Simulation summary

HSE06@PBE predicts that SnGeSi$_2$O$_8$ (space group Cmm2) (-3% biaxial strain in the (001) plane, other dimensions held) has a computed band-gap energy of 5.21 eV.
PBEsol predicts that Mg$_2$GeSiO$_6$ (space group R3) (+1% biaxial strain in the (0001) plane) has a computed band-gap energy of 4.35 eV.
PBE0@PBE gives AsPF$_{10}$ (space group P-1) a computed band-gap energy of 7.28 eV.
HSEsol gives ScInO$_3$ (space group R32) a computed band-gap energy of 4.17 eV.